Computed values

The initial uptake of (2,4-dimethylpentadienyl)(ethylcyclopentadienyl)ruthenium with no inhibitor on native copper oxide, modeled as Cu$_{2}$O(100) with 5.6 bridging OH groups per nm², versus amorphous SiO$_{2}$ with 4.1 OH groups per nm² (precursor supplied at 10 Pa) was studied in transition-state theory on r²SCAN+rVV10 (no better than guessing on published processes) (remark: this method missed its lab check on sticking probabilities; first steps on ideal surfaces, not a film's selectivity; one patch of a glass that a learned potential made; the limits are for a further step that takes 1 s or no time; the slab has a lower form; this approach missed its lab check on selectivity; uptake on SiO2 is rough; uptake on oxidised Cu may be too low), where its lower limit of log10 of the uptake rate on oxidised Cu over that on SiO2 (150 °C) equals -6.5 and its upper limit of log10 of the uptake rate on oxidised Cu over that on SiO2 (150 °C) equals 1.2.